Simulation summary

[r²SCAN+SOC] PdRhHf4 (Cmmm), (010) surface plane, 10.5 Å thick layer (remark: doubtful: it includes the strain energy of another functional's geometry): surface energy = 2.6 J/m2
[hybrid DFT (HSE06)] Ag2In2Se3Te (C2), P substituting for Te, 1 in 4: calculated widest gap near the Fermi level = 0.705 eV, calculated gap between filled and empty levels = 0.000 eV
[DFT (r2SCAN)] Al9Co2Y3 (C2/m), neutral point defect Co(Y) (17-fold site), 28 atoms per supercell: density of states within about 0.4 eV of the Fermi level = 0.531 states/eV per atom
[SevenNet-0 (machine-learned potential)] Mo3TiSe6Te2 (Imm2), point defect Br(Se) (next to 3 Mo), 1 out of 12 (remark: doubtful: it includes the strain energy of another functional's geometry): substitution energy = 0.6 eV
[r²SCAN+D3(BJ)] SrCa2Cu9 (C2/m), (100) surface, 4.2 Å film: work function = 3.2 eV
[hybrid DFT (HSE06)] Al2W3Ti3 (R32), (10-10) surface plane, 8.2 Å thick layer: density of states within about 0.2 eV of the Fermi level = 0.591 states/eV per atom
[DFT (r2SCAN)] Zn2SSe (P1), Al substituting for Zn (site 3 of 8), 1 in 16: calculated widest gap near the Fermi level = 2.173 eV, calculated gap between filled and empty levels = 0.000 eV
[r²SCAN+rVV10] AuCrSe4 (P2/m), neutral point defect Au(Se) (next to 2 Cr and 1 Se), supercell size: 24 atoms, reference: pure elements (remark: doubtful: it includes the strain energy of another functional's geometry): formation energy = 1.5 eV
[DFT (LDA)] Mn2K3O8 (R-3m), neutral point defect V(K) (6-fold site), supercell size: 26 atoms, reference: pure elements (remark: doubtful: it includes the strain energy of another functional's geometry): formation energy = 4.5 eV
[DFT (r2SCAN)] SnTi2N (R3m), (11-20) surface plane, 9.2 Å thick layer: surface energy = 1.5 J/m2
[DFT (PBEsol)] CoW (P63/mmc), (10-10) surface plane, 8.3 Å thick layer: work function = 4.9 eV
[DFT (PBEsol)] Ga9In2Mg (P4/mmm), neutral point defect V(In), 24 atoms per supercell: mean outward shift of the defect site's first shell of neighbours = -0.154 Å, largest shift of a host atom = 0.465 Å
[DFT (PBEsol)] Zn4PdPt3Ba2 (P-4m2), neutral point defect H(i), supercell size: 30 atoms, reference: pure elements: formation energy = 0.1 eV
[DFT (PBEsol)] Al3V2, (100) slab, film thickness ~9 Å, {310}-oriented with respect to the parent cubic axes, Sn in place of the outermost Al: work function = 4.0 eV
[DFT (PBEsol)] LiCaUF8 (I-4), W substituting for U, 1 in 4 (remark: doubtful): substitution energy = 5.0 eV
[hybrid DFT (HSE06)] Cu5Si10Ge2P13 (Cm), dopants close together (remark: doubtful: it includes the strain energy of another functional's geometry): interaction energy of the pair (negative for attraction) = -1.099 eV